With DFT-LDA, we obtain for L12 Ni₃Fe (111) (#221) (4.1 Å thick film) (remark: doubtful: it includes the strain energy of another functional's geometry) a specific surface energy of 2.53 J m-2.